First-principles data

DFT-r2SCAN predicts that Ag8Al4Ga (Amm2) has an electrons per atom (filled shells, Al 3p) of 2.5 and a band centre from the Fermi level (filled shells, Al 3p) of -3.74 eV.
r²SCAN+rVV10 predicts that ScSe2Tl (P6_3/mmc) has an energy of formation of -1.46 eV/atom.